Computed values

Crystal; Symmetry; Functional; Bulk modulus [GPa]
KAlSi; P6_3/mmc, #194; PBEsol; 34